orthorhombic ordered Sn0.2Ge0.8 (Imma), under biaxial strain of +1.2% in the (100) plane by DFT (r2SCAN) => electronic DOS in a window of about ±0.2 eV centered on the Fermi energy 0.042 states/eV per atom, strain energy per atom 2.966 meV per atom, mean in-plane stress σ_∥ (positive = tensile) 1.547 GPa
W2GaC (P63/mmc) by DFT (LDA) => electronic DOS in a window of about ±0.2 eV centered on the Fermi energy 0.519 states/eV per atom
tetragonal BaMgTl3 (I-4m2) by hybrid DFT (HSE06) => electronic DOS in a window of about ±0.2 eV centered on the Fermi energy 0.324 states/eV per atom, shear modulus (VRH average) 14.54 GPa, isotropic Young's modulus in the Voigt–Reuss–Hill (VRH) scheme 37.59 GPa, elastic stiffness constant C11 47.19 GPa, elastic stiffness constant C12 15.98 GPa, elastic stiffness constant C13 23.48 GPa
rhombohedral WRu3Si4 (R3), under +2.25% shear between [11-20] and [1-100] by DFT (LDA) => electronic DOS in a window of about ±0.2 eV centered on the Fermi energy 0.571 states/eV per atom, strain energy per atom 2.528 meV per atom, shear stress τ 2.739 GPa
trigonal LaYPd2Ga2 (P-3m1) by r2SCAN+rVV10 => electronic DOS in a window of about ±0.2 eV centered on the Fermi energy 0.743 states/eV per atom
LaRu2Ga3 (P6/mmm) by optB88-vdW => electronic DOS in a window of about ±0.2 eV centered on the Fermi energy 0.848 states/eV per atom
monoclinic Mo3S5Se (Cm) by DFT (LDA) => electronic DOS in a window of about ±0.2 eV centered on the Fermi energy 0.466 states/eV per atom
tetragonal Cu2HgPbS4 (I-42m), under biaxial strain of +2% in the (001) plane by DFT (r2SCAN) => electronic DOS in a window of about ±0.2 eV centered on the Fermi energy 0.246 states/eV per atom, strain energy per atom 3.066 meV per atom, mean in-plane stress σ_∥ (positive = tensile) 1.097 GPa
BaSr3Pd (Pm-3m) by LAK => electronic DOS in a window of about ±0.2 eV centered on the Fermi energy 0.753 states/eV per atom
SrMn2P2 (P-3m1) by DFT (PBEsol) => electronic DOS in a window of about ±0.2 eV centered on the Fermi energy 0.683 states/eV per atom, DOS spin polarization near E_F 14.98 %, maximum local spin moment 1.734 Bohr magnetons
orthorhombic La2InGa3Al4 (Amm2), uniaxial [001] strain of -1.6% by DFT (PBEsol) => electronic DOS in a window of about ±0.2 eV centered on the Fermi energy 0.524 states/eV per atom, strain energy per atom 0.944 meV per atom, σ (uniaxial, tension positive) -1.060 GPa
tetragonal Co2IrAl3 (P4/mmm) by DFT (LDA) => electronic DOS in a window of about ±0.2 eV centered on the Fermi energy 0.447 states/eV per atom, maximum local spin moment 0.000 Bohr magnetons
rhombohedral Zr5Si (R32), at the lattice parameters of Ti5Si by hybrid DFT (HSE06) => electronic DOS in a window of about ±0.2 eV centered on the Fermi energy 0.658 states/eV per atom
tetragonal InSi5 (P4/mmm) by BEEF-vdW => electronic DOS in a window of about ±0.2 eV centered on the Fermi energy 0.444 states/eV per atom
tetragonal LaScPt2Zn (I-4m2), under biaxial strain of -1.5% in the (001) plane by rMS-RPBEl => electronic DOS in a window of about ±0.2 eV centered on the Fermi energy 0.667 states/eV per atom, strain energy per atom 4.452 meV per atom, mean in-plane stress σ_∥ (positive = tensile) -2.172 GPa
cubic Ta2WAl (Fm-3m) by r2SCAN-L => electronic DOS in a window of about ±0.2 eV centered on the Fermi energy 1.136 states/eV per atom, avg. Fermi velocity v_F 2.529 10⁵ m/s
rhombohedral SnTeH2 (R-3m) by optB88-vdW => electronic DOS in a window of about ±0.2 eV centered on the Fermi energy 0.383 states/eV per atom
trigonal Ti2AgAl3 (P3m1) by DFT (r2SCAN) => electronic DOS in a window of about ±0.2 eV centered on the Fermi energy 0.637 states/eV per atom
tetragonal MoAs (P4/nmm), at the lattice parameters of MoSi by DFT (PBEsol) => electronic DOS in a window of about ±0.2 eV centered on the Fermi energy 0.448 states/eV per atom, avg. Fermi velocity v_F 6.016 10⁵ m/s, Drude plasma energy ħω_p averaged over directions 6.267 eV, intraband plasma frequency ω_p (E ∥ ab) 6.515 eV, c-axis Drude plasma frequency 5.739 eV, directionally averaged resistivity–mean free path product 8.722 10⁻¹⁶ Ω m²
rhombohedral NbTiCN (R3m) by DFT (PBEsol) => electronic DOS in a window of about ±0.2 eV centered on the Fermi energy 0.338 states/eV per atom, avg. Fermi velocity v_F 6.464 10⁵ m/s
V3Nb3Ir2 (R32) by hybrid DFT (HSE06) => electronic DOS in a window of about ±0.2 eV centered on the Fermi energy 0.375 states/eV per atom
cubic CaAl2La (Fm-3m) by OFR2 => electronic DOS in a window of about ±0.2 eV centered on the Fermi energy 0.695 states/eV per atom, avg. Fermi velocity v_F 4.777 10⁵ m/s
tetragonal BaMnPF (P4/nmm) by WC => electronic DOS in a window of about ±0.2 eV centered on the Fermi energy 0.639 states/eV per atom, DOS spin polarization near E_F -72.33 %, maximum local spin moment 1.501 Bohr magnetons
monoclinic TiGeSi (C2/m) by DFT (r2SCAN) => electronic DOS in a window of about ±0.2 eV centered on the Fermi energy 0.476 states/eV per atom, directionally averaged resistivity–mean free path product 9.820 10⁻¹⁶ Ω m²
trigonal WZrS2Se2 (P3m1) by PBEsol+SOC => electronic DOS in a window of about ±0.2 eV centered on the Fermi energy 0.287 states/eV per atom
tetragonal Mg3Y (I4/mmm) by r2SCAN+SOC => electronic DOS in a window of about ±0.2 eV centered on the Fermi energy 0.577 states/eV per atom
tetragonal Ti4GaSi (I422) by HSEsol+SOC => electronic DOS in a window of about ±0.2 eV centered on the Fermi energy 0.461 states/eV per atom
HfTaW (Imma) by MS1 => electronic DOS in a window of about ±0.2 eV centered on the Fermi energy 1.093 states/eV per atom
VPt (P4/mmm), +2% uniaxial strain along [001] by optB88-vdW => electronic DOS in a window of about ±0.2 eV centered on the Fermi energy 0.746 states/eV per atom, avg. Fermi velocity v_F 4.491 10⁵ m/s, strain energy per atom 5.889 meV per atom, σ (uniaxial, tension positive) 6.488 GPa
cubic Sc2PdAg (Fm-3m) by DFT (PBEsol) => electronic DOS in a window of about ±0.2 eV centered on the Fermi energy 0.801 states/eV per atom, avg. Fermi velocity v_F 4.747 10⁵ m/s, shear modulus (VRH average) 35.07 GPa, isotropic Young's modulus in the Voigt–Reuss–Hill (VRH) scheme 94.90 GPa, elastic stiffness constant C11 143.4 GPa, elastic stiffness constant C12 89.79 GPa
tetragonal Zr3MoRu2 (P4/mmm) by DFT (PBEsol) => electronic DOS in a window of about ±0.2 eV centered on the Fermi energy 0.699 states/eV per atom, shear modulus (VRH average) 73.82 GPa, isotropic Young's modulus in the Voigt–Reuss–Hill (VRH) scheme 195.7 GPa, elastic stiffness constant C11 305.8 GPa, elastic stiffness constant C12 144.7 GPa, elastic stiffness constant C13 114.3 GPa
orthorhombic Cu3SbS2Te2 (Cmm2) by r2SCAN+SOC => electronic DOS in a window of about ±0.2 eV centered on the Fermi energy 0.240 states/eV per atom